{"formula": "AlIn2NSb2", "sg": "P3m1", "case": "neutral V(In) defect (4-fold site), 24-site supercell, all Δμ = 0 relative to the elemental phases", "xc": "DFT (PBE)", "remark": "doubtful: it includes the strain energy of another functional's geometry", "formation energy E_f [eV]": -0.19}
{"formula": "CoFe", "sg": "Pm-3m", "case": "(110) surface, 7.9 Å film", "xc": "DFT (PBE)", "electronic DOS in a window of about ±0.2 eV centered on the Fermi energy [states/eV per atom]": 0.658, "spin polarisation in the vicinity of the Fermi level [%]": -54.11, "largest atomic spin magnetic moment [Bohr magnetons]": 2.846}